Compound; Space group; Functional; Incompressibility [GPa]
tetragonal AgInSiSe4; I-4; PET-OMat-S+D3(BJ) (machine-learned potential); 36
CoNi3; Imm2; r2SCAN meta-GGA; 223
hexagonal Ba6Mg6In4GaGe; P-62m; PET-MAD-S 1.6 (machine-learned potential); 28
monoclinic Y5Ir2O12; C2/m; SevenNet-0 (machine-learned potential); 132
rhombohedral Sr2SiGeH12; R-3m; DFT (PBEsol); 46
tetragonal FeCoPtNi; I-4m2; PET-OMat-S (machine-learned potential); 136
tetragonal NbVCo2; P4/mmm; PET-OMat-S (machine-learned potential); 178
rhombohedral KAg3ZrSeS3; R3m; MACE-MPA-0+D3(BJ) (machine-learned potential); 31